DFT results

Crystal & Symmetry & Method & Result \\
\hline
Sr5CaGe2O2 & I4/mmm & DFT (PBEsol) & Debye temperature from elastic constants 346.5 K \\
MgSn2Sb2 & Cmc21 & DFT (PBEsol) & Debye temperature from elastic constants 167.2 K \\
orthorhombic Rh$_2$CdHg$_3$ & Cmmm & HSE06 hybrid DFT & Debye temperature from elastic constants 216.8 K \\
tetragonal CsLiHgTe$_2$ & I$\bar{4}$m2 & DFT (PBEsol) & Debye temperature from elastic constants 144.8 K \\
PbCdSnS3 & P3m1 & DFT (PBEsol) & Debye temperature from elastic constants 238.2 K \\
rhombohedral RbGdIn$_2$I$_6$ & R3 & DFT (PBEsol) & Debye temperature from elastic constants 65.41 K \\
MgCuInS3 & Cm & MACE-MPA-0 (machine-learned potential) & Debye temperature from elastic constants 286.7 K \\
SrH2PbO2Br2 & Cm & HSE03 & Debye temperature from elastic constants 179.3 K \\
triclinic CsSnTe$_2$S & P1 & PET-OMat-S (machine-learned potential) & Debye temperature from elastic constants 94.46 K \\
BaTaNbO6 & Cm & DFT (PBEsol) & Debye temperature from elastic constants 353.0 K \\
rhombohedral ZnZr$_2$N & R$\bar{3}$m & DFT (PBEsol) & Debye temperature from elastic constants 389.6 K \\
trigonal Sn$_3$Ge$_3$Si$_2$ & P3m1 & DFT (PBEsol) & Debye temperature from elastic constants 293.7 K \\
Ag2CdSiS2Te2 & Fmm2 & DFT (PBEsol) & Debye temperature from elastic constants 189.8 K; mean density of states in a window of roughly ±0.4 eV centred on E$_F$ 0.062 states/eV per atom \\
monoclinic AgHg$_2$ScSe$_3$S & Cm & DFT (PBEsol) & Debye temperature from elastic constants 143.7 K \\
TiNbMoZn & P4mm & N12 & Debye temperature from elastic constants 304.4 K \\
monoclinic K$_3$RbIn$_2$Sb$_2$ & Pm & r2SCAN meta-GGA & Debye temperature from elastic constants 154.5 K \\
rhombohedral mercury(II) hexafluorosilicate & R$\bar{3}$ & r2SCAN meta-GGA & Debye temperature from elastic constants 235.7 K \\
orthorhombic IrSi$_2$ & Pnnm & DFT (PBEsol) & Debye temperature from elastic constants 415.8 K \\
rhombohedral cesium dibromoiodide & R$\bar{3}$m & PBEsol+D4 & Debye temperature from elastic constants 118.7 K \\
tetragonal Sc$_2$PtPd & P4/mmm & DFT (PBEsol) & Debye temperature from elastic constants 257.7 K \\
YAlSn & P-6m2 & DFT (PBEsol) & Debye temperature from elastic constants 303.1 K \\
tetragonal CdAl$_2$Te$_4$ & P$\bar{4}$2m & DFT (PBEsol) & Debye temperature from elastic constants 189.4 K \\
trigonal MgLaCuP$_2$ & P3m1 & DFT-LDA & Debye temperature from elastic constants 380.4 K \\
cubic ZrVRu$_2$ & Fm$\bar{3}$m & DFT (PBEsol) & Debye temperature from elastic constants 359.8 K \\